DFT results

We ran HSE06 on r²SCAN+rVV10 geometries on layered hexagonal (held flat) Al0.75Sc0.25N with La on 16.7% of the cation sites (clamped to the wurtzite phase's (0001) plane at 0% biaxial strain, one quasi-random Al28Sc12La8N48 cell) (remark: not checked against measurements) and found that its top of the valence band relative to that in the wurtzite film after aligning at the anion sites is 0.37 eV and its conduction band minimum relative to that of the wurtzite film, aligned at the anions is -0.34 eV.
When a Ga atom (bonded to 4 O at 1.80 to 1.84 Å) in glassy Ga2O3 (melt-quench model no. 1, without defects) is calculated with LAK on r²SCAN geometries (remark: such values missed their lab check; a learned potential made the glass; the sign means little, as η is near 1), the nuclear quadrupole coupling constant C_Q of ⁷¹Ga is 6.0 MHz.
When CH3CHCH2 adsorbed on Rh(211) is calculated with rev-vdW-DF2, the change in zero-point vibrational energy (ZPVE) upon adsorption is 0.01 eV, the sum of net atomic Bader charges over the adsorbate is -0.08 e, the adsorption-induced work function shift Δφ for a surface area of 1.07 nm² per adsorbate is -0.52 eV and the maximum harmonic vibrational wavenumber of the adsorbate is 3063 cm-1.
When an O atom (neighbours Ga at 1.81 Å (which has 4 O), Zn at 1.93 Å (4 O), Ga at 1.95 Å (4 O); 2.59 Å from the defect) at interstitial H (charge -1; as H on metal; nearest metals Ga at 1.6 Å, Zn at 2.0 Å, Zn at 2.4 Å, Ga at 3.1 Å and Zn at 3.1 Å) in a-InGaZnO4 obtained at a quenching rate of 3 K ps⁻¹ is calculated with LAK on r²SCAN geometries (remark: such values missed their lab check; a learned potential made the glass; usually not the lowest form at this charge), the ¹⁷O quadrupole coupling constant (C_Q) is 3.31 MHz and the EFG asymmetry parameter η is 0.87.